DFT results

1. bare TiN(100) modified by 2:1 O-for-N replacement (11.2/nm²), recoil ejection of TiO from the surface, single trajectory, E_recoil = 11.08 eV, whole-group kick of TiO (shared ligands counted) outward along the normal, 4 Ti-O + 2 O-Ti anchoring bonds, Ti depth 0.44 Å below the highest atom, 0.71 nm² cell at 0 K: r2SCAN molecular dynamics Δz of TiO at 111.62 fs 3.53 Å, Δz of TiO at 148.1 fs 4.02 Å, Δz of TiO at 190.21 fs 4.52 Å